DFT results

At the PET-OMAD-S (machine-learned potential) level, ordered Cs1.5Rb0.5CuAs0.5P0.5 (space group Pm) shows a formation enthalpy of -0.30 eV atom⁻¹. At the DFT-r2SCAN level, TaNb2 (space group Fd-3m) shows a formation enthalpy of 0.11 eV atom⁻¹. According to DFT-PBEsol, SnB2ZrS3O3 (space group P1) has a formation enthalpy of -1.61 eV atom⁻¹. According to DFT-r2SCAN, Ti3GaB4 (space group Pmmm) has a formation enthalpy of -0.91 eV atom⁻¹.